Calculated properties

Task: estimate the r2SCAN+rVV10 result for LaPdI [P-3m1].
Answer: compression modulus 28 GPa

Task: estimate the r2SCAN+rVV10 result for Cs2Ni(NO3)4 [P-1].
Answer: compression modulus 20 GPa

Task: estimate the r2SCAN meta-GGA result for Ag8Ir(BC4N4)7(CN)4 [P1].
Answer: compression modulus 6 GPa

Q: What does r2SCAN+rVV10 give for PtGe7Te16 [I-4]?
A: The compression modulus is 24 GPa.

Task: estimate the r2SCAN+rVV10 result for BiSnSe2Br [Pnma].
Answer: compression modulus 24 GPa

Q: What does r2SCAN+rVV10 give for Cu2BeGeS4 [I-4]?
A: The compression modulus is 92 GPa.

Q: What does r2SCAN+U give for HfW7Si16O48 [C2]?
A: The compression modulus is 108 GPa.

Task: estimate the r2SCAN+rVV10 result for α-sodium metaaluminate.
Answer: compression modulus 154 GPa